Simulation summary

With r2SCAN meta-GGA, we obtain for the triclinic Ru2Tm3La2(2-10) surface (P-1) a surface energy of 0.9 J m⁻².

With r2SCAN meta-GGA, we obtain for the monoclinic Ga2Pt3Si4(11-1) surface (C2/m) a surface energy of 1.0 J m⁻².